{"compound": "Al", "space_group": "Fm-3m, no. 225", "system": "cleavage along a (111) plane doped with Y at Al sites, 3.63 Y per nm² or 1 per 4 primitive cells of the plane, neutral cell, cut between atomic planes 2.30 Å apart", "method": "r2SCAN+rVV10 on r2SCAN geometries", "remark": "the same calculation in r2SCAN missed its lab check", "change in relaxed work of separation per Y atom (bulk-to-surface segregation energy, negative if embrittling) [eV]": -0.46, "relative change in relaxed W_sep vs. the pure crystal [%]": -12.1}